Calculated properties

crystal	case	method	remark	E_seg at the most favorable segregation site, relative to a substitutional site in bulk Mo (negative if bound) [eV]
magnesium solute at the Σ5 (210)[001] coincidence-site-lattice symmetric tilt boundary in bcc molybdenum	one solute atom per 0.89 nm²	PBEsol	the same calculation in r2SCAN missed its lab check	-0.52